| compound | symmetry | system | method | remark | result |
|---|---|---|---|---|---|
| Al3 Ir1 | No. 194 | freestanding 0.63-nm-diameter nanowire oriented along the [0001] direction, 16 atoms per unit cell, composition Al12Ir4, T = 300 K, transport along the wire axis | PBEsol + non-self-consistent spin-orbit coupling on rescaled r²SCAN geometries | not checked against measurements; partly reconstructed from the ideal cut; very sensitive to the Fermi level | G_ball (ΔEF = -0.2 eV) 2.22 G₀; G_ball (ΔEF = -0.1 eV) 2.46 G₀; G_ball (ΔEF = +0.1 eV) 1.94 G₀; G_ball (ΔEF = +0.2 eV) 1.51 G₀ |
| Al3 Hf1 | No. 139 | freestanding 1.28-nm-diameter nanowire oriented along the [110] direction, D0_22, 42-atom repeat unit (Al31Hf11), T = 300 K, axial transport | PBEsol + non-self-consistent spin-orbit coupling on rescaled r²SCAN geometries | not checked against measurements | G_ball (ΔEF = -0.2 eV) 4.77 G₀; G_ball (ΔEF = -0.1 eV) 5.42 G₀; G_ball (ΔEF = +0.1 eV) 6.18 G₀; G_ball (ΔEF = +0.2 eV) 6.83 G₀ |
| Al3 Pt2 | No. 164 | freestanding 0.98-nm-diameter nanowire oriented along the [2-1-10] direction, 20 atoms per unit cell, composition Al12Pt8, T = 300 K, transport along the wire axis | RPBE on rescaled r²SCAN geometries | not checked against measurements; partly reconstructed from the ideal cut | Sharvin conductance 7.78 G₀; ballistic conductance per unit cross-sectional area 0.777 ×10¹⁵ S/m²; ballistic conductance per unit area relative to bulk 1.64; electrical conductivity normalized to the bulk value for the same constant relaxation time 1.02 |
| Nb | Im-3m | free-standing 0.46 nm diameter [100] nanowire, 3 atoms per repeat, 300 K, current along the wire | PBEsol on rescaled r²SCAN geometries | not checked against measurements; functionals differ widely on its moments | Sharvin conductance 3.75 G₀; ballistic conductance per unit cross-sectional area 1.80 ×10¹⁵ S/m²; ballistic conductance per unit area relative to bulk 0.910; electrical conductivity normalized to the bulk value for the same constant relaxation time 0.813 |
| Al2 Pt1 | No. 225 | freestanding 0.82-nm-diameter nanowire oriented along the [100] direction, 18 atoms per unit cell, composition Al12Pt6, T = 300 K, transport along the wire axis | PBEsol + non-self-consistent spin-orbit coupling on rescaled r²SCAN geometries | not checked against measurements | Sharvin conductance 2.55 G₀; ballistic conductance per unit cross-sectional area 0.378 ×10¹⁵ S/m²; ballistic conductance per unit area relative to bulk 0.435; electrical conductivity normalized to the bulk value for the same constant relaxation time 0.277 |
| Re | No. 194 | freestanding 0.74-nm-diameter nanowire oriented along the [0001] direction, 13 atoms/cell, 300 K, I ∥ wire axis | r2SCAN meta-GGA | not checked against measurements; magnetic here, unlike the bulk, perhaps spuriously | G_ball (ΔEF = -0.2 eV) 2.87 G₀; G_ball (ΔEF = -0.1 eV) 4.12 G₀; G_ball (ΔEF = +0.1 eV) 3.58 G₀; G_ball (ΔEF = +0.2 eV) 5.22 G₀ |
| HfN | Fm-3m | free-standing 0.62 nm diameter [100] nanowire, 12 atoms per repeat, as Hf6N6, 300 K, current along the wire | PBEsol + non-self-consistent spin-orbit coupling on rescaled r²SCAN geometries | not checked against measurements | G_ball (ΔEF = -0.2 eV) 4.19 G₀; G_ball (ΔEF = -0.1 eV) 4.92 G₀; G_ball (ΔEF = +0.1 eV) 5.44 G₀; G_ball (ΔEF = +0.2 eV) 5.95 G₀ |
| Rh1 Si1 | No. 198 | freestanding 1.3-nm-diameter nanowire oriented along the [111] direction, 84 atoms per unit cell, composition Rh42Si42, T = 300 K, transport along the wire axis | PBEsol on rescaled r²SCAN geometries | not checked against measurements; partly reconstructed from the ideal cut | G_ball (ΔEF = -0.2 eV) 1.37 G₀; G_ball (ΔEF = -0.1 eV) 1.75 G₀; G_ball (ΔEF = +0.1 eV) 1.71 G₀; G_ball (ΔEF = +0.2 eV) 1.75 G₀ |
| Si2 V1 | No. 180 | freestanding 0.97-nm-diameter nanowire oriented along the [2-1-10] direction, 27 atoms per unit cell, composition V9Si18, T = 300 K, transport along the wire axis | PBEsol on rescaled r²SCAN geometries | not checked against measurements; partly reconstructed from the ideal cut | Sharvin conductance 4.12 G₀; ballistic conductance per unit cross-sectional area 0.430 ×10¹⁵ S/m²; ballistic conductance per unit area relative to bulk 0.999; electrical conductivity normalized to the bulk value for the same constant relaxation time 0.984; majority-spin ballistic conductance fraction G_maj/(G_maj + G_min) 53 % |
| Al3 Cu2 | No. 164 | freestanding 0.74-nm-diameter nanowire oriented along the [10-10] direction, 21 atoms per unit cell, composition Al13Cu8, T = 300 K, transport along the wire axis | r2SCAN meta-GGA | not checked against measurements; partly reconstructed from the ideal cut | G_ball (ΔEF = -0.2 eV) 2.75 G₀; G_ball (ΔEF = -0.1 eV) 3.02 G₀; G_ball (ΔEF = +0.1 eV) 2.23 G₀; G_ball (ΔEF = +0.2 eV) 2.25 G₀ |
| Al3 Ru2 | No. 139 | freestanding 1.34-nm-diameter nanowire oriented along the [100] direction, 32 atoms per unit cell, composition Al19Ru13, T = 300 K, transport along the wire axis | PBEsol on rescaled r²SCAN geometries | not checked against measurements; its moments gain little, and may vanish with more k-points | Sharvin conductance 11.7 G₀; ballistic conductance per unit cross-sectional area 0.646 ×10¹⁵ S/m²; ballistic conductance per unit area relative to bulk 1.31; electrical conductivity normalized to the bulk value for the same constant relaxation time 0.989; majority-spin ballistic conductance fraction G_maj/(G_maj + G_min) 51 % |
| Mo1 Si2 | No. 139 | freestanding 2.04-nm-diameter nanowire oriented along the [100] direction, 78 atoms per unit cell, composition Mo26Si52, T = 300 K, transport along the wire axis | RPBE on rescaled r²SCAN geometries | not checked against measurements; functionals differ widely on its moments; its moments gain little, and may vanish with more k-points | Sharvin conductance 13.4 G₀; ballistic conductance per unit cross-sectional area 0.314 ×10¹⁵ S/m²; ballistic conductance per unit area relative to bulk 2.82; electrical conductivity normalized to the bulk value for the same constant relaxation time 1.27; majority-spin ballistic conductance fraction G_maj/(G_maj + G_min) 47 % |